First-principles data

We ran B2GP-PLYP-D3(BJ)//ωB97X-D3(BJ) on the gas-phase dissociative electron attachment e⁻ + GaMe2(iPr) → GaMe2 + iPr⁻ (remark: not checked against measurements) and found that its thermodynamic energy threshold E_thr at 0 K is 3.15 eV.
We ran PBE0-D3(BJ)//ωB97X-D3(BJ) on the gas-phase dissociative ionization e⁻ + Mo(NtBu)(NH2)2 → Mo(NH2)2⁺ + NtBu + 2 e⁻ (remark: not checked against measurements; a ground state's spin is unsure) and found that its thermodynamic energy threshold E_thr at 0 K is 11.01 eV.
When the gas-phase dissociative electron attachment e⁻ + InMe(OiPr) → In(OiPr)⁻ + CH3 is calculated with PBE0-D3(BJ)//ωB97X-D3(BJ) (remark: not checked against measurements), the thermodynamic energy threshold E_thr at 0 K is 0.41 eV.
We ran PBE0-D3(BJ)//ωB97X-D3(BJ) on the gas-phase dissociative electron attachment e⁻ + RuO2Cl2 → RuOCl2 + O⁻ (remark: not checked against measurements; a ground state's spin is unsure) and found that its thermodynamic energy threshold E_thr at 0 K is 2.24 eV.